DFT results

Crystal	Symmetry	Functional	Width of the hyperbolic range of photon energy [eV]	Chroma C*	Lightness L*	Redness a*	Yellowness b*	Least plasma energy over polarisations [eV]
cubic Hg2SrLi	Fm-3m, no. 225	r²SCAN	0.00	22	87	0.00	22	6.19
tetragonal Al2Pt2Ca	P4/nmm, no. 129	r2SCAN+rVV10	0.00	9	86	0.00	9	3.40
tetragonal Co2LuB2	I4/mmm, no. 139	r²SCAN	0.00	6	74	-1	6	4.43
SrInSn2	I4/mcm	r2SCAN+rVV10	0.00	1	86	1	1	3.31
SrAu2Ge2	I4/mmm	r²SCAN	0.00	7	74	-2	-7	5.17
orthorhombic GaPtNa	Pnma, no. 62	r²SCAN	0.00	7	83	1	7	3.81
orthorhombic PdMgCa	Pnma, no. 62	r²SCAN	0.00	11	87	-1	11	4.19
tetragonal Nb3Hf2	I4/mmm, no. 139	r²SCAN	0.00	12	75	11	4	4.63
trigonal ZrCl	P-3m1, no. 164	r2SCAN+rVV10	0.11	19	75	-10	16	0.15
trigonal Ni2NbScP16	P312, no. 149	r²SCAN	0.00	3	73	2	-2	1.32
orthorhombic ordered Sr1.5Ca0.5TlN	Amm2, no. 38	r²SCAN	1.13	9	66	9	-2	0.69
Na2BaMgP	P4/nmm	r2SCAN+rVV10	0.00	36	67	11	34	1.57
cubic ZnSc3C	Pm-3m, no. 221	r²SCAN	0.00	9	76	-8	-5	2.38
tetragonal InAuCa2	P4/mmm, no. 123	r²SCAN	0.00	12	79	5	11	4.83
ScNbC2	R-3m	r²SCAN	0.00	7	74	0.00	7	3.33
hexagonal GaSrGe	P-6m2, no. 187	r²SCAN	0.10	12	68	-8	-8	3.14
Heusler InZrAu2	Fm-3m, no. 225	r²SCAN	0.00	3	81	1	3	5.30
tetragonal BaGe3	I4/mmm, no. 139	r²SCAN	0.27	4	81	-1	4	2.02
cubic NiPS	P213, no. 198	r²SCAN	0.00	5	71	-1	-5	2.89
tetragonal Al2Ga3Sc	P4mm, no. 99	r²SCAN	0.00	2	90	-1	-2	4.06
trigonal Sn4Au3Rh	P-3m1, no. 164	r2SCAN+rVV10	0.00	5	86	-1	5	4.87
Ta2BSe2	R-3m	r2SCAN+rVV10	0.17	6	63	-1	-6	1.61
tetragonal AlPd5I2	I4/mmm, no. 139	r²SCAN	0.00	8	79	-1	8	1.40
tetragonal Ni2B	I4/mcm, no. 140	r²SCAN	0.00	5	78	1	-4	4.70